We ran r2SCAN+rVV10 on orthorhombic AsSSc3Se in Imm2, #44 and found that its average DOS within approximately ±0.4 eV of the Fermi level is 0.453 states/eV per atom.